First-principles data

compound; space group; system; theory; Bader charge on Te for defect charge state q = +2 [e]; Bader charge on Te for defect charge state q = 0 [e]; Bader charge on Te for defect charge state q = -2 [e]
stibnite antimony sulfide; Pnma; Te_S center, Wyckoff position 4c, coordinated by 3 Sb at an average distance of 2.63 Å; r²SCAN+rVV10; 0.10; -0.35; -0.39